First-principles data

Na₂NH₅ [Cm] by r²SCAN+rVV10 shifted to the HSE06 gap -> refractive index at 589 nm (at 4° from c) 1.56, refractive index at 589 nm (along b) 1.59, refractive index at 589 nm (nearly perpendicular to the bc plane) 1.63
BiPt₅Mn [P4/mmm] by r2SCAN meta-GGA -> bulk modulus 172 GPa
YSc2Ag4Si4 [Immm] by r2SCAN meta-GGA (remark: metallic, and in good metals electrons carry most of the heat) -> bulk over shear modulus 1.73, longitudinal sound speed 5.64 km/s, transverse sound speed 3.22 km/s, mean sound speed 3.58 km/s, Debye temperature 407 K, minimum lattice thermal conductivity 0.98 W/(m K)
Co₂CaSiP [I4mm] by r2SCAN meta-GGA -> interband ε2 (0.5 eV) 51, interband ε2 (0.75 eV) 25, interband ε2 (1 eV) 19, interband ε2 (1.25 eV) 18, interband ε2 (1.5 eV) 19, interband ε2 (2 eV) 12
Nd2W3O12 [C2/c] by r2SCAN meta-GGA -> nearest neighbours (W–O) 1.75 Å, nearest neighbours (Nd–O) 2.39 Å
Tb₅S₇ [C2/m] by r2SCAN meta-GGA -> mean Bader charge (Tb) 1.91 e, mean Bader charge (S) -1.36 e
Ta₃PuRb₂O₁₂ [R3̄m] by r²SCAN+U -> field gradient Vzz (Rb) 0.77 ×10²¹ V/m², field gradient's asymmetry (Rb) 0.00, quadrupole coupling size (Rb) 2.47 MHz, highest NQR line (Rb) 1.24 MHz, field gradient Vzz (Ta) 33.3 ×10²¹ V/m², field gradient's asymmetry (Ta) 0.02
C₆H₂₀N₆O₈Pt [P1̄] by r²SCAN+rVV10 shifted to the HSE06 gap -> onset of direct absorption at 1 per μm 5.03 eV, computed onset above band gap 0.25 eV, onset of direct absorption at 10 per μm 5.44 eV, direct absorption at 589 nm 0.00 per μm, efficiency of an ideal solar cell 0.5 μm thick by direct absorption 0.0 %